Calculated properties

Calculations on substitutional iridium in BC8 silicon (on 1 of 64 sublattice sites) with r2SCAN (remark: doubtful) yield a substitutional energy of -0.28 eV.

Calculations on LaCoIr (Imma) with r2SCAN yield a density of electronic states g(E) within roughly 0.4 eV on either side of the Fermi level of 1.089 states/eV per atom and a highest zone-center phonon frequency of the computed cell of 202.6 1/cm.

With r2SCAN, we obtain for MoVS3Se (Pmm2) a density of electronic states g(E) within roughly 0.4 eV on either side of the Fermi level of 0.499 states/eV per atom.

Calculations on Cl substituting for F in Cs4HF3 (Pm-3m) (1 in 12) with r2SCAN yield a length of lattice vector a of 6.151 Å, an average distance from the impurity site to the 6 nearest atoms of 3.295 Å and an atomic volume change ΔΩ/Ω0 of 4.252 %.

With SOGGA, we obtain for a neutral copper vacancy defect (next to 10 Cu and 2 Rh) in RhCu7 (Fm-3m, No. 225) (rhodium-rich, 32 atoms/cell) an energy of formation of 1.66 eV.

Calculations on Ag4Cd2Si2SeSTe6 (P1, No. 1) with PBE0 yield a calculated band-gap energy of 1.66 eV.

With PBEsol, we obtain for Rh2ZnPdBi8 (I4/mmm) a V/N of 25.4 Å³ per atom.

Calculations on Mg3MnN3 (Cmcm, No. 63) with PBE0 yield a calculated largest gap near EF of 2.414 eV, a calculated energy of the lowest unoccupied state relative to the highest occupied state of 2.414 eV and a highest spin moment of any atom of 1.821 μB.